First-principles data

gallium mononitride, Al-on-Ga substitution neighboring a Be-on-Ga substitution, net spin moment: 1 μB for charge 0, 0 μB for charge -1 / r2SCAN meta-GGA (remark: one charge would lose its carrier to a band; from an extrapolated curve; such barriers missed their lab check, and real ones can be far lower) / Marcus capture barrier (electron capture at charge 0) 0.89 eV / classical capture barrier from the configuration-coordinate curves (hole capture at charge -1) 0.19 eV / Marcus capture barrier (hole capture at charge -1) 0.21 eV
gallium monophosphide, W-on-Ga substitution, charge +1, spin 1, about Td symmetry, nucleus: W with 4 P at 2.36 Å, part of the defect and with the most spin / r2SCAN on HSE06 geometries / net spin on the atom (in its Voronoi cell) 1.407 electrons